Simulation summary

clean monoclinic ZrO2(-111) slab, surface Zr atom (bonded to 6 O, and to C of the adsorbate; 1.3 Å below the adsorbate-free surface's top heavy atom; one of 3 alike) beside intact adsorbed MgCp2, coverage 0.75 × 10¹⁴ cm⁻² by PBEsol ΔSCF on r²SCAN+rVV10 geometries (remark: its lab check passed, but had no case like this; partly dissociated, with a bond stretched by over 18%; less sure for a transition metal in a compound) => Zr 3d5/2 BE shift from the substrate signal 0.01 eV